Simulation summary

We ran DFT-r2SCAN on YZr₈ in I4/mmm and found that its ε2 at 3 eV excluding the intraband (Drude) term is 15 and its ε2 at 5 eV excluding the intraband (Drude) term is 6.3.

We ran r2SCAN+rVV10 on Ag₃BO₃ (silver(I) orthoborate) in P6₃/mmc and found that its ε2 at 0.5 eV excluding the intraband (Drude) term is 0.04, its ε2 at 0.75 eV excluding the intraband (Drude) term is 0.68, its ε2 at 1 eV excluding the intraband (Drude) term is 1.3, its ε2 at 1.25 eV excluding the intraband (Drude) term is 1.4, its ε2 at 1.5 eV excluding the intraband (Drude) term is 1.6 and its ε2 at 2 eV excluding the intraband (Drude) term is 1.5.

When Y4TeSe3 in Pm-3m is calculated with r2SCAN+rVV10, the ε2 at 3 eV excluding the intraband (Drude) term is 1.2 and the ε2 at 5 eV excluding the intraband (Drude) term is 6.9.

When Sc₂ZrTe₄ in C2/m is calculated with r2SCAN+rVV10, the ε2 at 3 eV excluding the intraband (Drude) term is 10 and the ε2 at 5 eV excluding the intraband (Drude) term is 8.2.

We ran DFT-r2SCAN on Ag₇Se in Fm3̄m and found that its ε2 at 0.5 eV excluding the intraband (Drude) term is 35, its ε2 at 0.75 eV excluding the intraband (Drude) term is 70, its ε2 at 1 eV excluding the intraband (Drude) term is 45, its ε2 at 1.25 eV excluding the intraband (Drude) term is 34, its ε2 at 1.5 eV excluding the intraband (Drude) term is 35 and its ε2 at 2 eV excluding the intraband (Drude) term is 13.

When Y₄GaTe₃ in Cmmm is calculated with r2SCAN+rVV10, the ε2 at 0.5 eV excluding the intraband (Drude) term is 10, the ε2 at 0.75 eV excluding the intraband (Drude) term is 10, the ε2 at 1 eV excluding the intraband (Drude) term is 17, the ε2 at 1.25 eV excluding the intraband (Drude) term is 14, the ε2 at 1.5 eV excluding the intraband (Drude) term is 11 and the ε2 at 2 eV excluding the intraband (Drude) term is 7.1.

When ZrTa₈Nb₂ in C2/m is calculated with DFT-r2SCAN, the ε2 at 0.5 eV excluding the intraband (Drude) term is 99, the ε2 at 0.75 eV excluding the intraband (Drude) term is 28, the ε2 at 1 eV excluding the intraband (Drude) term is 16, the ε2 at 1.25 eV excluding the intraband (Drude) term is 13, the ε2 at 1.5 eV excluding the intraband (Drude) term is 11 and the ε2 at 2 eV excluding the intraband (Drude) term is 7.9.

We ran DFT-r2SCAN on TiNb₅C₄ in C2/m and found that its ε2 at 3 eV excluding the intraband (Drude) term is 18 and its ε2 at 5 eV excluding the intraband (Drude) term is 10.

When BaPt₂Ge₂ in I4/mmm is calculated with DFT-r2SCAN, the ε2 at 3 eV excluding the intraband (Drude) term is 7.4 and the ε2 at 5 eV excluding the intraband (Drude) term is 5.5.

We ran DFT-r2SCAN on gamma''-NbNi₃ in I4/mmm and found that its ε2 at 3 eV excluding the intraband (Drude) term is 27 and its ε2 at 5 eV excluding the intraband (Drude) term is 8.1.

When BaSi6 in Im-3m is calculated with DFT-r2SCAN, the ε2 at 0.5 eV excluding the intraband (Drude) term is 22, the ε2 at 0.75 eV excluding the intraband (Drude) term is 20, the ε2 at 1 eV excluding the intraband (Drude) term is 17, the ε2 at 1.25 eV excluding the intraband (Drude) term is 15, the ε2 at 1.5 eV excluding the intraband (Drude) term is 12 and the ε2 at 2 eV excluding the intraband (Drude) term is 4.5.

When CaAg₂Au in Cmcm is calculated with DFT-r2SCAN, the ε2 at 3 eV excluding the intraband (Drude) term is 3.8 and the ε2 at 5 eV excluding the intraband (Drude) term is 4.4.

We ran DFT-r2SCAN on BaAu₂GaAl in I4̄m2 and found that its ε2 at 3 eV excluding the intraband (Drude) term is 8.3 and its ε2 at 5 eV excluding the intraband (Drude) term is 5.1.

We ran DFT-r2SCAN on NbSb in Cmcm and found that its ε2 at 0.5 eV excluding the intraband (Drude) term is 71, its ε2 at 0.75 eV excluding the intraband (Drude) term is 38, its ε2 at 1 eV excluding the intraband (Drude) term is 29, its ε2 at 1.25 eV excluding the intraband (Drude) term is 28, its ε2 at 1.5 eV excluding the intraband (Drude) term is 24 and its ε2 at 2 eV excluding the intraband (Drude) term is 22.

We ran DFT-r2SCAN on TiVFeRu in P4mm and found that its ε2 at 3 eV excluding the intraband (Drude) term is 30 and its ε2 at 5 eV excluding the intraband (Drude) term is 12.

When Sc₂TiZn in P4/mmm is calculated with DFT-r2SCAN, the ε2 at 0.5 eV excluding the intraband (Drude) term is 52, the ε2 at 0.75 eV excluding the intraband (Drude) term is 40, the ε2 at 1 eV excluding the intraband (Drude) term is 42, the ε2 at 1.25 eV excluding the intraband (Drude) term is 33, the ε2 at 1.5 eV excluding the intraband (Drude) term is 20 and the ε2 at 2 eV excluding the intraband (Drude) term is 15.

When Y₃ZrBi₅ in P6₃/mcm is calculated with r2SCAN+rVV10, the ε2 at 0.5 eV excluding the intraband (Drude) term is 18, the ε2 at 0.75 eV excluding the intraband (Drude) term is 34, the ε2 at 1 eV excluding the intraband (Drude) term is 30, the ε2 at 1.25 eV excluding the intraband (Drude) term is 26, the ε2 at 1.5 eV excluding the intraband (Drude) term is 28 and the ε2 at 2 eV excluding the intraband (Drude) term is 27.

We ran DFT-r2SCAN on BaZnSn in P-6m2 and found that its ε2 at 0.5 eV excluding the intraband (Drude) term is 7.8, its ε2 at 0.75 eV excluding the intraband (Drude) term is 3.0, its ε2 at 1 eV excluding the intraband (Drude) term is 10, its ε2 at 1.25 eV excluding the intraband (Drude) term is 28, its ε2 at 1.5 eV excluding the intraband (Drude) term is 25 and its ε2 at 2 eV excluding the intraband (Drude) term is 9.1.

We ran DFT-r2SCAN on Pd₃Cd₂In₂ in R3̄m and found that its ε2 at 3 eV excluding the intraband (Drude) term is 7.4 and its ε2 at 5 eV excluding the intraband (Drude) term is 5.4.

When ScHfC in Pmmn is calculated with DFT-r2SCAN, the ε2 at 3 eV excluding the intraband (Drude) term is 7.5 and the ε2 at 5 eV excluding the intraband (Drude) term is 8.6.

When HfTaSn in I4/mmm is calculated with DFT-r2SCAN, the ε2 at 0.5 eV excluding the intraband (Drude) term is 47, the ε2 at 0.75 eV excluding the intraband (Drude) term is 43, the ε2 at 1 eV excluding the intraband (Drude) term is 34, the ε2 at 1.25 eV excluding the intraband (Drude) term is 26, the ε2 at 1.5 eV excluding the intraband (Drude) term is 23 and the ε2 at 2 eV excluding the intraband (Drude) term is 19.

We ran DFT-r2SCAN on Sr2CuIO6 in I4/m and found that its ε2 at 0.5 eV excluding the intraband (Drude) term is 6.1, its ε2 at 0.75 eV excluding the intraband (Drude) term is 5.7, its ε2 at 1 eV excluding the intraband (Drude) term is 4.6, its ε2 at 1.25 eV excluding the intraband (Drude) term is 5.0, its ε2 at 1.5 eV excluding the intraband (Drude) term is 5.6 and its ε2 at 2 eV excluding the intraband (Drude) term is 4.9.

When Mg₃In₄Bi in C2/m is calculated with DFT-r2SCAN, the ε2 at 3 eV excluding the intraband (Drude) term is 7.6 and the ε2 at 5 eV excluding the intraband (Drude) term is 1.6.

We ran DFT-r2SCAN on Ca₃Mg₇Ag₄ in C2/m and found that its ε2 at 3 eV excluding the intraband (Drude) term is 3.3 and its ε2 at 5 eV excluding the intraband (Drude) term is 2.5.